First-principles data

compound  symmetry  case  method  remark  RPBE dissociative adsorption energy of H2 (adjacent fragments) [eV]
Dy3Hg5Tl  P63/mcm  (10-10) surface  RPBE  on the DyHg2 side of (10−10), next to Dy and Hg  -0.19